Calculated properties

According to DFT-PBEsol, Y2Co5P2 [P4/mmm] (-3% biaxial strain in the (001) plane) has a D(E) averaged from about 0.2 eV below to about 0.2 eV above E_F of 0.649 states/eV per atom, a strain-induced change in total energy of 20.38 meV/atom and a mean biaxial stress (tension positive) of -8.297 GPa.

According to DFT-HSE06, MoAl2 [P6422] has a D(E) averaged from about 0.2 eV below to about 0.2 eV above E_F of 0.544 states/eV per atom.

According to DFT-r2SCAN, tetragonal PdPt4CdSb [P4/mmm, #123] has a D(E) averaged from about 0.2 eV below to about 0.2 eV above E_F of 0.353 states/eV per atom.

According to DFT-r2SCAN, tetragonal Al4Mn2Sc [I4/mmm, #139] (on the lattice of ScMn2Ga4) has a D(E) averaged from about 0.2 eV below to about 0.2 eV above E_F of 0.459 states/eV per atom, a degree of spin polarisation around E_F of -27.53 %, a Hill-averaged shear modulus G_H of 72.53 GPa, an E_VRH of 170.7 GPa, a C11 of 183.3 GPa and a C12 of 75.13 GPa.

At the DFT-r2SCAN level, tetragonal SmSF [P4/nmm, #129] (at 12 GPa) shows a D(E) averaged from about 0.2 eV below to about 0.2 eV above E_F of 0.766 states/eV per atom, a degree of spin polarisation around E_F of 99.75 % and a largest local spin magnetic moment μ_spin of 4.944 μ_B.

At the DFT-HSE06 level, tetragonal Nb6Ta [I4/mmm, #139] (+2.4% biaxial strain in the (001) plane, other dimensions held) (remark: doubtful: the k-mesh, or the interpolation on it, may be too coarse) shows a D(E) averaged from about 0.2 eV below to about 0.2 eV above E_F of 1.219 states/eV per atom.

At the DFT-PBEsol level, hexagonal Cu2Co5Ru [P-6m2, #187] shows a D(E) averaged from about 0.2 eV below to about 0.2 eV above E_F of 0.947 states/eV per atom, a degree of spin polarisation around E_F of -39.60 % and a largest local spin magnetic moment μ_spin of 1.618 μ_B.

According to DFT-PBEsol, hexagonal Mn2CSb [P63/mmc, #194] has a D(E) averaged from about 0.2 eV below to about 0.2 eV above E_F of 0.812 states/eV per atom, a degree of spin polarisation around E_F of -30.32 %, a C11 of 203.2 GPa, a C12 of 99.80 GPa, a C13 of 23.78 GPa and a C33 of 73.93 GPa.

At the DFT-r2SCAN level, orthorhombic IrCr3 [Immm, #71] shows a D(E) averaged from about 0.2 eV below to about 0.2 eV above E_F of 1.020 states/eV per atom and an average electron speed at the Fermi level of 3.124 10⁵ m/s.

At the DFT (LDA) level, Co7Pt [Fm-3m] (+1% biaxial strain in the (001) plane) shows a D(E) averaged from about 0.2 eV below to about 0.2 eV above E_F of 1.254 states/eV per atom, a degree of spin polarisation around E_F of -65.74 % and a largest local spin magnetic moment μ_spin of 1.739 μ_B.

At the DFT-r2SCAN level, tetragonal FeV4O4 [I4/m, #87] shows a D(E) averaged from about 0.2 eV below to about 0.2 eV above E_F of 0.275 states/eV per atom, a degree of spin polarisation around E_F of -15.37 % and a largest local spin magnetic moment μ_spin of 2.350 μ_B.

According to DFT-r2SCAN, V4O5 [I4/m] (on the lattice of Ti4O5) has a D(E) averaged from about 0.2 eV below to about 0.2 eV above E_F of 0.643 states/eV per atom, a degree of spin polarisation around E_F of 83.01 % and a largest local spin magnetic moment μ_spin of 2.218 μ_B.

At the DFT (LDA) level, Ba2Au3Ge [Imm2] shows a D(E) averaged from about 0.2 eV below to about 0.2 eV above E_F of 0.488 states/eV per atom.

At the DFT-r2SCAN level, orthorhombic PdMo5 [Cmmm, #65] (on the lattice of Nb5Pd) shows a D(E) averaged from about 0.2 eV below to about 0.2 eV above E_F of 0.988 states/eV per atom.

At the EV93 level, tetragonal CuIr5 [P4/mmm, #123] shows a D(E) averaged from about 0.2 eV below to about 0.2 eV above E_F of 0.963 states/eV per atom.

According to DFT-PBEsol, hexagonal Al2PtIrMg4 [P-6m2, #187] (at 6 GPa) has a D(E) averaged from about 0.2 eV below to about 0.2 eV above E_F of 0.440 states/eV per atom.